Calculations on Na2LiCa6N3Te3 [C2/m] with PBEsol (remark: doubtful: it relaxed to a cell whose proportions differ from the given one's by over 8%) yield a V/N of 21.0 Å³ per atom.
With PBEsol, we obtain for PdNiAu2Sn6 [P21/c] a V/N of 21.3 Å³ per atom.
Calculations on TaNb11 [P2/m] with PBEsol yield a V/N of 17.5 Å³ per atom.
With SOGGA11, we obtain for Hf2MnO3 [P-62c] a V/N of 12.0 Å³ per atom.
Calculations on WTiC2 [P31m] with PBEsol yield a V/N of 11.0 Å³ per atom.
Calculations on HgZnO2 [R-3m] with PBEsol yield a V/N of 13.3 Å³ per atom.
With PET-MAD-S 1.6 (machine-learned potential), we obtain for Ca3PdCu [P21/m] a V/N of 25.9 Å³ per atom.
Calculations on CdSn2O2Br2 [C2/m] with rVV10 yield a V/N of 23.1 Å³ per atom.